Simulation summary

* low-cristobalite SiO₂ (101) facet terminated by single silanols at 4.9/nm², surface O atom (bonded to Si, and to Zr of the adsorbate; 0.4 Å below the adsorbate-free surface's top heavy atom) beside the adsorbed product of the step O-H* + Zr(NEtMe)4 → O-Zr(NEtMe)3* + HNEtMe, adsorption density 0.61 nm⁻²: r²SCAN ΔSCF on r²SCAN+rVV10 geometries (remark: its lab check passed, but had no case like this; the product may have lower forms) O 1s binding energy (referenced to the vacuum level of the adsorbate-free surface, calibrated to one measured line) 536.19 eV, O 1s binding energy shift relative to the substrate peak -1.78 eV, initial-state O 1s chemical shift referenced to the substrate signal -1.01 eV, final-state relaxation term in BE(O 1s) − BE(substrate O 1s) -0.77 eV
* 0.25 ML O(hcp)/Ru(0001)-(2×2), O atom (bonded to C, and to Ru of the surface) of intact adsorbed acetone, adsorption density 0.99 nm⁻²: r²SCAN ΔSCF on r²SCAN+rVV10 geometries EB(O 1s) (EF = 0, calibrated to one experimental line) 531.96 eV
* hydroxylated α-Al2O3(1-102), with 4.1 terminal OH and 4.1 bridging OH per nm²: r²SCAN ΔSCF on r²SCAN+rVV10 geometries binding energy Eb of the 1s level of interior oxygen approximately 6 Å deep (with respect to the vacuum level, aligned to one measured peak) 535.82 eV
* stack of ZrO₂ (monoclinic, (010) orientation) between TiN(001) electrodes with its oxygen content raised by 5.5 atoms/nm², added O atom (bonded to 5 Ti at 2.05 to 2.24 Å; 2.4 Å into the electrode from the electrode's outer plane) at interstitial O (2.4 Å into the electrode from the electrode's outer plane) in a stack: LAK ΔSCF on r²SCAN geometries (remark: atoms' shifts narrowly missed their lab check; one small model of the interface; includes a wider rearrangement of the stack; atoms move off their sites) EB(O 1s) relative to EF, calibrated to one measured peak 530.72 eV
* 2×1-reconstructed Si(100) slab with both atoms of every dimer singly Cl-terminated, O atom (in O4Ru; bonded to Ru, and to 2 Si of the surface; O-Ru 2.26 Å, O-surface Si 1.65 to 1.72 Å; one of 2 alike) of reacted RuO4 (split into Ru (on Si) and 4 × O (on Si)), adsorption density 0.85 nm⁻²: r²SCAN ΔSCF on r²SCAN+rVV10 geometries (remark: its lab check passed, but had no case like this; other products may be lower; less sure, as electrons probably drifted into a level that the hole pulls down) O 1s binding energy (referenced to the vacuum level of the adsorbate-free surface, calibrated to one measured line) 537.39 eV
* clean a-InGaZnO₄ slab, surface O atom (bonded to Ga and In, and to Al of the adsorbate; 0.2 Å below the adsorbate-free surface's top heavy atom) beside reacted AlMe3 (split into C2H6Al (on O and Zn) and CH3 (on In)), adsorption density 0.86 nm⁻²: HSE06 ΔSCF on r²SCAN+rVV10 geometries (remark: its lab check passed, but had no case like this; one small patch, and a learned potential made the glass; other products may be lower) O 1s binding energy (referenced to the vacuum level of the adsorbate-free surface, calibrated to one measured line) 536.74 eV, O 1s binding energy shift relative to the substrate peak 0.70 eV
* ZnO(0001) (wurtzite, hydroxylated, 5.6 bridging OH/nm²), surface O atom (bonded to Zn, and to Mo of the adsorbate; accepting an H bond from O; 0.6 Å above the adsorbate-free surface's top heavy atom) beside intact adsorbed MoO2Cl2, adsorption density 0.92 nm⁻²: r²SCAN ΔSCF on r²SCAN+rVV10 geometries (remark: its lab check passed, but had no case like this; the slab has an unscreened polarization field; partly dissociated, with a bond stretched by over 18%; the slab's own field lowers the top's lines by roughly 0.2 eV against the substrate's; a bond of the surface opens) O 1s binding energy (referenced to the vacuum level of the adsorbate-free surface, calibrated to one measured line) 533.95 eV, O 1s binding energy shift relative to the substrate peak 0.67 eV, initial-state O 1s chemical shift referenced to the substrate signal 0.69 eV
* hydroxylated monoclinic HfO₂(1̄11) surface (2.3 terminal OH/nm², 2.3 bridging OH/nm²), surface O atom (bonded to 3 Hf, and to Si of the adsorbate; 1.3 Å below the adsorbate-free surface's top heavy atom) beside the adsorbed product of the step O-H* + SiPh(OMe)3 → O-SiPh(OMe)2* + MeOH, adsorption density 0.76 nm⁻²: r²SCAN ΔSCF on r²SCAN+rVV10 geometries (remark: its lab check passed, but had no case like this; the product may have lower forms) O 1s binding energy (referenced to the vacuum level of the adsorbate-free surface, calibrated to one measured line) 535.56 eV, O 1s binding energy shift relative to the substrate peak 0.36 eV, initial-state O 1s chemical shift referenced to the substrate signal -0.04 eV, final-state relaxation term in BE(O 1s) − BE(substrate O 1s) 0.40 eV
* stack of HfO₂ (monoclinic, (010) orientation) between TiN(001) electrodes with its oxygen content raised by 3.7 atoms/nm², added O atom (bonded to 6 Ti at 2.17 to 2.22 Å; 4.2 Å into the electrode from the electrode's outer plane) at O on N's site (4.2 Å into the electrode from the electrode's outer plane) in a stack: LAK ΔSCF on r²SCAN geometries (remark: atoms' shifts narrowly missed their lab check; one small model of the interface) EB(O 1s) relative to EF, calibrated to one measured peak 531.38 eV
* Mo(110) with half a monolayer of O adsorbed at three-fold hollows in a (2×1) pattern, O atom (in C5O5W; bonded to C; O-C 1.13 Å) of reacted W(CO)6 (split into C5O5W (on Mo and O) and CO (on Mo)), adsorption density 0.89 nm⁻²: r²SCAN ΔSCF on r²SCAN+rVV10 geometries (remark: its lab check passed, but had no case like this; other products may be lower) EB(O 1s) (EF = 0, calibrated to one experimental line) 533.03 eV
* bare Cu(111), O atom (bonded to C and Hf, and to Cu of the surface; one of 2 alike) of intact adsorbed Hf(OMe)4, coverage 1.14 per nm²: PBEsol ΔSCF on r²SCAN+rVV10 geometries (remark: its lab check passed, but had no case like this) EB(O 1s) (EF = 0, calibrated to one experimental line) 531.19 eV
* Ge(100)-(2×1) with every dimer capped by one OH and one H, the OH groups aligned on one side of the row, surface O atom (bonded to Ge, and to Hf of the adsorbate; level with the adsorbate-free surface's top heavy atom) beside the adsorbed product of the step O-H* + Hf(NEtMe)4 → O-Hf(NEtMe)3* + HNEtMe, adsorption density 0.78 nm⁻²: PBEsol ΔSCF on r²SCAN+rVV10 geometries (remark: its lab check passed, but had no case like this; the product may have lower forms) O 1s binding energy (referenced to the vacuum level of the adsorbate-free surface, calibrated to one measured line) 534.83 eV